Computed values

| Compound | Space group | System | Functional | Remark | Result |
|---|---|---|---|---|---|
| LaYFe2O6 | P4/mmm | - | r²SCAN+rVV10 | - | magnetization M 0.8 Bohr magnetons per atom |
| SnSiGe2 | Pm | ε_biax = +1.5% in the (100) plane, all other strains zero | r2SCAN | - | density of states N(E) averaged over approximately E_F ± 0.4 eV 0.047 states/eV per atom; strain energy E_s 5.064 meV/atom; mean in-plane stress (negative in compression) 2.298 GPa |
| ScYAl2N4 | Pm | - | MACE-MPA-0 (machine-learned potential) | - | E_f -1.5 eV/atom |
| In2GaP2As | P3m1 | - | PBEsol | - | cell volume per atom 24 A^3/atom |
| TaRe | Cmmm | +1% uniaxial strain along [010] | LDA | - | a-axis lattice constant 3.135 Å; b lattice parameter 4.554 Å; c 4.389 Å; theoretical density 19.46 g/cm³; average nearest-neighbor distance 2.697 Å; minimum first-shell coordination distance d_min of Ta 2.697 Å |
| K3B2Nb3O12 | P31m | +0.8% biaxial strain in the (0001) plane | PBEsol | - | strain energy E_s 1.614 meV/atom; mean in-plane stress (negative in compression) 2.698 GPa |
| Mo4SSe7 | Pm | ε_biax = +1.5% in the (001) plane, all other strains zero | rev-vdW-DF2 | - | theoretical min. direct gap 1.139 eV |
| Ni3ZnTa2O9 | P3c1 | - | r2SCAN | - | highest spin magnetic moment among all atomic sites 1.680 Bohr magnetons |
| MgCdZn2O4 | Pm | +2.4% uniaxial strain along [010] | PET-OMAD-S (machine-learned potential) | - | strain energy E_s 2.067 meV/atom; uniaxial normal stress (compression negative) 2.126 GPa |
| MgAg | R-3m | - | PBEsol | - | density of states N(E) averaged over approximately E_F ± 0.2 eV 0.300 states/eV per atom; mean carrier speed at the Fermi energy 11.72 10⁵ m/s |
| SrCoOS | Pmmm | - | revPBE | - | cell volume per atom 19 A^3/atom |
| MnVNP | Cc | - | rev-vdW-DF2 | doubtful: it includes the strain energy of another functional's geometry | E_f -0.6 eV/atom |